B-doped wurtzite Al0.67Sc0.33N with B on 4.17% of cation sites, cell relaxed to zero stress, single Al30Sc16B2N48 SQS, all units switched together via the layered hexagonal phase
functional: r2SCAN+rVV10
remark: this method missed its lab check; real films switch at far lower fields
intrinsic switching field from the maximum slope of the energy path, forward: 16.2 MV/cm
intrinsic Ec from the steepest slope of the path (backward): 15.6 MV/cm

polar orthorhombic (Pca21) ZrO2 with Ca on 6.25% of the cation sites and compensating vacancies on 3.12% of the O sites, stress-free, one quasi-random Zr30Ca2O62 cell, uniform polarization reversal with the polar and spacer layers swapping roles
functional: r2SCAN meta-GGA
remark: the same calculation in r2SCAN+rVV10 missed its lab check; the polar phase is strongly distorted; includes an atom's hop to another site; real films switch at far lower fields
intrinsic switching field from the maximum slope of the energy path, forward: 9.1 MV/cm
intrinsic Ec from the steepest slope of the path (backward): 5.5 MV/cm

Hf0.5Zr0.5O2, polar orthorhombic phase (Pca21), (111) epitaxial film, biaxial strain of -1%, alloy modelled by one Hf16Zr16O64 SQS, spatially uniform switching where the spacer layers turn polar and the polar layers turn into spacers
functional: DFT-LDA
remark: the same calculation in r2SCAN+rVV10 missed its lab check; real films switch at far lower fields
intrinsic switching field from the maximum slope of the energy path, forward: 14.1 MV/cm
intrinsic Ec from the steepest slope of the path (backward): 13.9 MV/cm

HfO2, polar orthorhombic phase (Pca21), (111) film, biaxial strain ε = 0%, uniform switching, tetragonal pathway
functional: DFT-LDA
remark: the same calculation in r2SCAN+rVV10 missed its lab check; real films switch at far lower fields
intrinsic switching field from the maximum slope of the energy path, forward: 19.6 MV/cm
intrinsic Ec from the steepest slope of the path (backward): 19.7 MV/cm

Pca2₁ ZrO2 with 6.25% Ti on the cation sites, (001) epitaxial film, biaxial strain of -3%, alloy modelled by one Zr30Ti2O64 SQS, spatially uniform switching where the spacer layers turn polar and the polar layers turn into spacers
functional: r2SCAN meta-GGA
remark: the same calculation in r2SCAN+rVV10 missed its lab check; real films switch at far lower fields
intrinsic switching field from the maximum slope of the energy path, forward: 12.2 MV/cm
intrinsic Ec from the steepest slope of the path (backward): 12.2 MV/cm

Pca21-phase ZrO2 doped with 6.25% Gd and 3.12% Si (cation-site basis) and containing 1.56% compensating O vacancies (O-site basis), zero pressure, single Zr29Gd2SiO63 SQS realization, uniform (no nucleation or domain walls) switching via Pbcm with through-plane O displacement past the cations
functional: DFT-LDA
remark: the same calculation in r2SCAN+rVV10 missed its lab check; real films switch at far lower fields
intrinsic switching field from the maximum slope of the energy path, forward: 18.8 MV/cm
intrinsic Ec from the steepest slope of the path (backward): 17.2 MV/cm

polar orthorhombic (Pca21) HfO2 with Ba on 3.12% of the cation sites and compensating vacancies on 1.56% of the O sites, (001) epitaxial film, biaxial strain of +1%, alloy modelled by one Hf31BaO63 SQS, spatially uniform switching where the spacer layers turn polar and the polar layers turn into spacers
functional: DFT-LDA
remark: the same calculation in r2SCAN+rVV10 missed its lab check; real films switch at far lower fields
intrinsic switching field from the maximum slope of the energy path, forward: 19.3 MV/cm
intrinsic Ec from the steepest slope of the path (backward): 12.3 MV/cm

ZrO2, polar orthorhombic phase (Pca21), film orientation (111), biaxial strain -2%, switching mode uniform, path via Pbcm with O through the cation planes
functional: DFT (PBEsol)
remark: the same calculation in r2SCAN+rVV10 missed its lab check; real films switch at far lower fields
intrinsic switching field from the maximum slope of the energy path, forward: 13.4 MV/cm
intrinsic Ec from the steepest slope of the path (backward): 13.4 MV/cm

wurtzite AlN with Zn on 6.25% of the cation sites and W on 2.08% of the cation sites, stress-free, one quasi-random Al44Zn3WN48 cell, uniform polarization reversal through the layered hexagonal structure
functional: r2SCAN+rVV10
remark: this method missed its lab check; real films switch at far lower fields
intrinsic switching field from the maximum slope of the energy path, forward: 27.8 MV/cm
intrinsic Ec from the steepest slope of the path (backward): 28.7 MV/cm

polar Pca2₁ HfO2 with cation-site fractions of 3.12% Lu and 3.12% Nb, zero external stress, single Hf30LuNbO64 SQS cell, concerted ferroelectric switching via tetragonal geometry
functional: DFT-LDA
remark: the same calculation in r2SCAN+rVV10 missed its lab check; real films switch at far lower fields
intrinsic switching field from the maximum slope of the energy path, forward: 18.3 MV/cm
intrinsic Ec from the steepest slope of the path (backward): 18.3 MV/cm

Zn and Ta co-doped wurtzite AlN (25% and 12.5% of cation sites, respectively), cell relaxed to zero stress, single Al30Zn12Ta6N48 SQS, all units switched together via the layered hexagonal phase
functional: r2SCAN+rVV10
remark: this method missed its lab check; real films switch at far lower fields
intrinsic switching field from the maximum slope of the energy path, forward: 19.7 MV/cm
intrinsic Ec from the steepest slope of the path (backward): 19.6 MV/cm

Gd-doped wurtzite Al0.67Sc0.33N with Gd on 16.7% of cation sites, cell relaxed to zero stress, single Al24Sc16Gd8N48 SQS, all units switched together via the layered hexagonal phase
functional: r2SCAN meta-GGA
remark: the same calculation in r2SCAN+rVV10 missed its lab check; real films switch at far lower fields
intrinsic switching field from the maximum slope of the energy path, forward: 14.0 MV/cm
intrinsic Ec from the steepest slope of the path (backward): 14.8 MV/cm

polar orthorhombic (Pca21) Hf0.5Zr0.5O2 with Mg on 3.12% of the cation sites and compensating vacancies on 1.56% of the O sites, (111) film with εxx = εyy = +1% in the film plane, one Zr16Hf15MgO63 SQS supercell, all polar units switched together via the tetragonal phase
functional: r2SCAN meta-GGA
remark: the same calculation in r2SCAN+rVV10 missed its lab check; the tetragonal structure is distorted; real films switch at far lower fields
intrinsic switching field from the maximum slope of the energy path, forward: 11.4 MV/cm
intrinsic Ec from the steepest slope of the path (backward): 9.5 MV/cm

polar orthorhombic (Pca21) Hf0.5Zr0.5O2 with Gd on 6.25% of the cation sites and compensating vacancies on 1.56% of the O sites, (111) epitaxial film, biaxial strain of +1%, alloy modelled by one Hf15Zr15Gd2O63 SQS, spatially uniform switching where the spacer layers turn polar and the polar layers turn into spacers
functional: r2SCAN meta-GGA
remark: the same calculation in r2SCAN+rVV10 missed its lab check; real films switch at far lower fields
intrinsic switching field from the maximum slope of the energy path, forward: 9.4 MV/cm
intrinsic Ec from the steepest slope of the path (backward): 6.6 MV/cm

polar orthorhombic (Pca21) ZrO2 with Y on 6.25% of the cation sites and Ta on 6.25% of the cation sites, stress-free, one quasi-random Zr28Y2Ta2O64 cell, uniform polarization reversal through the tetragonal structure
functional: DFT (PBEsol)
remark: the same calculation in r2SCAN+rVV10 missed its lab check; real films switch at far lower fields
intrinsic switching field from the maximum slope of the energy path, forward: 10.7 MV/cm
intrinsic Ec from the steepest slope of the path (backward): 9.8 MV/cm

polar orthorhombic (Pca21) ZrO2 with Ca on 3.12% of the cation sites and compensating vacancies on 1.56% of the O sites, (001) film with εxx = εyy = -1% in the film plane, one Zr31CaO63 SQS supercell, homogeneous reversal via space group Pbcm, O atoms traversing the cation planes
functional: DFT-LDA
remark: the same calculation in r2SCAN+rVV10 missed its lab check; real films switch at far lower fields
intrinsic switching field from the maximum slope of the energy path, forward: 16.1 MV/cm
intrinsic Ec from the steepest slope of the path (backward): 16.0 MV/cm

Hf0.5Zr0.5O2 in the polar orthorhombic Pca2_1 structure with Y replacing 6.25% of the cations and O vacancies on 1.56% (compensating) and 3.12% (uncompensated) of the O sites, zero external stress, single Hf15Zr15Y2O61 SQS cell, concerted ferroelectric switching via tetragonal geometry
functional: r2SCAN meta-GGA
remark: the same calculation in r2SCAN+rVV10 missed its lab check; real films switch at far lower fields
intrinsic switching field from the maximum slope of the energy path, forward: 8.7 MV/cm
intrinsic Ec from the steepest slope of the path (backward): 7.2 MV/cm

polar orthorhombic (Pca21) Hf0.5Zr0.5O2 with Y on 12.5% of the cation sites and compensating vacancies on 3.12% of the O sites, zero pressure, single Hf14Zr14Y4O62 SQS realization, uniform (no nucleation or domain walls) switching via Pbcm with through-plane O displacement past the cations
functional: r2SCAN meta-GGA
remark: the same calculation in r2SCAN+rVV10 missed its lab check; real films switch at far lower fields
intrinsic switching field from the maximum slope of the energy path, forward: 22.1 MV/cm
intrinsic Ec from the steepest slope of the path (backward): 29.7 MV/cm

polar Pca2₁ ZrO2 with cation-site fractions of 6.25% Ga and 6.25% Ta, stress-free, one SQS (Zr28Ga2Ta2O64), homogeneous switching, polar layers become spacers and spacers become polar
functional: r2SCAN+rVV10
remark: this method missed its lab check; another path to the same state is lower; real films switch at far lower fields
intrinsic switching field from the maximum slope of the energy path, forward: 11.9 MV/cm
intrinsic Ec from the steepest slope of the path (backward): 9.9 MV/cm

Hf0.5Zr0.5O2:Sn (polar orthorhombic, Pca2_1) with Sn on 6.25% of cation sites and 3.12% of O sites vacant, the vacancies uncompensated, zero external stress, single Hf15Zr15Sn2O62 SQS cell, concerted ferroelectric switching via tetragonal geometry
functional: r2SCAN meta-GGA
remark: the same calculation in r2SCAN+rVV10 missed its lab check; the tetragonal structure is distorted; real films switch at far lower fields
intrinsic switching field from the maximum slope of the energy path, forward: 10.8 MV/cm
intrinsic Ec from the steepest slope of the path (backward): 3.9 MV/cm

Gd-doped wurtzite AlN with Gd on 16.7% of cation sites, ε = +3% (biaxial), (0001) film, Al40Gd8N48 SQS supercell, collective wurtzite-to-wurtzite inversion via the layered-hexagonal geometry
functional: DFT (PBEsol)
remark: the same calculation in r2SCAN+rVV10 missed its lab check; real films switch at far lower fields
intrinsic switching field from the maximum slope of the energy path, forward: 20.5 MV/cm
intrinsic Ec from the steepest slope of the path (backward): 20.4 MV/cm

Pca2₁ Hf0.5Zr0.5O2 with 12.5% La on cation sites and 6.25% F on anion sites, zero external stress, single Hf14Zr14La4O60F4 SQS cell, concerted ferroelectric switching via tetragonal geometry
functional: r2SCAN meta-GGA
remark: the same calculation in r2SCAN+rVV10 missed its lab check; the tetragonal structure is distorted; real films switch at far lower fields
intrinsic switching field from the maximum slope of the energy path, forward: 11.7 MV/cm
intrinsic Ec from the steepest slope of the path (backward): 5.2 MV/cm

Pca21-phase ZrO2 doped with 6.25% La and 3.12% Ce (cation-site basis) and containing 1.56% compensating O vacancies (O-site basis), stress-free, one SQS (Zr29La2CeO63), homogeneous switching, polar layers become spacers and spacers become polar
functional: r2SCAN+rVV10
remark: this method missed its lab check; real films switch at far lower fields
intrinsic switching field from the maximum slope of the energy path, forward: 6.8 MV/cm
intrinsic Ec from the steepest slope of the path (backward): 5.2 MV/cm

polar orthorhombic (Pca21) ZrO2 with Er on 6.25% of the cation sites and compensating vacancies on 1.56% of the O sites, zero pressure, single Zr30Er2O63 SQS realization, uniform (no nucleation or domain walls) switching via Pbcm with through-plane O displacement past the cations
functional: r2SCAN+rVV10
remark: this method missed its lab check; real films switch at far lower fields
intrinsic switching field from the maximum slope of the energy path, forward: 15.3 MV/cm
intrinsic Ec from the steepest slope of the path (backward): 14.0 MV/cm

w-AlN:Y with Y at 8.33% of cation sites, located in every other (0001) cation plane, Al44Y4N48 cell at zero stress, uniform ferroelectric switching through the h-BN-like structure
functional: DFT-LDA
remark: the same calculation in r2SCAN+rVV10 missed its lab check; real films switch at far lower fields
intrinsic switching field from the maximum slope of the energy path, forward: 27.4 MV/cm
intrinsic Ec from the steepest slope of the path (backward): 27.5 MV/cm

polar Pca2₁ Hf0.5Zr0.5O2 with cation-site fractions of 12.5% Sc and 12.5% Ta, zero external stress, single Hf12Zr12Sc4Ta4O64 SQS cell, concerted ferroelectric switching via tetragonal geometry
functional: DFT (PBEsol)
remark: the same calculation in r2SCAN+rVV10 missed its lab check; real films switch at far lower fields
intrinsic switching field from the maximum slope of the energy path, forward: 14.2 MV/cm
intrinsic Ec from the steepest slope of the path (backward): 17.6 MV/cm

polar Pca2₁ ZrO2 with cation-site fractions of 6.25% Lu and 6.25% Nb, zero pressure, single Zr28Lu2Nb2O64 SQS realization, uniform (no nucleation or domain walls) switching via Pbcm with through-plane O displacement past the cations
functional: r2SCAN+rVV10
remark: this method missed its lab check; real films switch at far lower fields
intrinsic switching field from the maximum slope of the energy path, forward: 13.7 MV/cm
intrinsic Ec from the steepest slope of the path (backward): 13.7 MV/cm

polar orthorhombic (Pca21) ZrO2 with Sc on 6.25% of the cation sites and compensating vacancies on 1.56% of the O sites, (111) film at 0% biaxial strain, one quasi-random Zr30Sc2O63 cell, uniform polarization reversal with the polar and spacer layers swapping roles
functional: DFT (PBEsol)
remark: the same calculation in r2SCAN+rVV10 missed its lab check; real films switch at far lower fields
intrinsic switching field from the maximum slope of the energy path, forward: 8.4 MV/cm
intrinsic Ec from the steepest slope of the path (backward): 7.1 MV/cm

Hf0.25Zr0.75O2 in the polar orthorhombic phase (space group Pca2_1, No. 29) with uncompensated V_O on 3.12% of O sites, zero pressure, single Zr24Hf8O62 SQS realization, uniform (no nucleation or domain walls) switching via Pbcm with through-plane O displacement past the cations
functional: DFT (PBEsol)
remark: the same calculation in r2SCAN+rVV10 missed its lab check; real films switch at far lower fields
intrinsic switching field from the maximum slope of the energy path, forward: 13.8 MV/cm
intrinsic Ec from the steepest slope of the path (backward): 13.5 MV/cm

B-doped wurtzite AlN with B on 16.7% of cation sites, ε = -1% (biaxial), (0001) film, Al40B8N48 SQS supercell, collective wurtzite-to-wurtzite inversion via the layered-hexagonal geometry
functional: DFT (PBEsol)
remark: the same calculation in r2SCAN+rVV10 missed its lab check; real films switch at far lower fields
intrinsic switching field from the maximum slope of the energy path, forward: 40.0 MV/cm
intrinsic Ec from the steepest slope of the path (backward): 39.5 MV/cm

polar orthorhombic (Pca21) Hf0.5Zr0.5O2 with Sc on 6.25% of the cation sites and compensating vacancies on 1.56% of the O sites, (111) film with εxx = εyy = +3% in the film plane, one Hf15Zr15Sc2O63 SQS supercell, all polar units switched together via the tetragonal phase
functional: r2SCAN meta-GGA
remark: the same calculation in r2SCAN+rVV10 missed its lab check; real films switch at far lower fields
intrinsic switching field from the maximum slope of the energy path, forward: 5.0 MV/cm
intrinsic Ec from the steepest slope of the path (backward): 3.3 MV/cm

polar orthorhombic (Pca21) HfO2 with Al on 6.25% of the cation sites and compensating vacancies on 1.56% of the O sites, with the dopants filling adjacent cation planes in turn, normal to the polar phase's b axis, stress-free, Hf30Al2O63 cell, uniform polarization reversal through the tetragonal structure
functional: DFT-LDA
remark: the same calculation in r2SCAN+rVV10 missed its lab check; real films switch at far lower fields
intrinsic switching field from the maximum slope of the energy path, forward: 11.1 MV/cm
intrinsic Ec from the steepest slope of the path (backward): 6.5 MV/cm